formula; space group; system; theory; remark; result; measured
orthorhombic Pd3Te2; Cmcm; -; BEEF-vdW; -; mean density of states in a window of roughly ±0.2 eV centred on EF 0.606 states/eV per atom; -
hafnon (hafnium silicate); -; ruthenium dopant on a hafnium site, 1 in 8; DFT-HSE06; doubtful: it includes the strain energy of another functional's geometry; ΔE_sub 10.99 eV; -
monoclinic Co3Fe2PdPt; Cm; -; EAM (force field); -; elastic Debye temperature θD 293.3 K; -
hexagonal Al3Ge2La; P6_3/mmc; neutral aluminum antisite on the lanthanum site, 48-atom cell, from the pure elements; DFT-HSE06; doubtful: it includes the strain energy of another functional's geometry; defect formation energy 4.17 eV; -
Cl6Cs2FeLi; -; (110) film, about 14 Å thick, with I for the outermost Cl; DFT-PBEsol; -; work function 5.37 eV; -
rhombohedral Mo3Se4; R-3; cadmium dopant on a molybdenum site, 1 in 12; DFT-PBEsol; -; ΔE_sub 1.88 eV; -
α-gallium oxide; -; vanadium dopant on a gallium site, 1 in 16; GW (G₀W₀@r2SCAN); -; "calculated largest energy gap near the Fermi level 2.570 eV; calculated HOMO-LUMO gap 2.514 eV"; undoped Ga2O3 (α, corundum, R-3c): band gap = 5.1 eV
tetragonal C4Mo3Ta3; P4mm; -; DFT-HSE06; -; mean density of states in a window of roughly ±0.4 eV centred on EF 0.413 states/eV per atom; -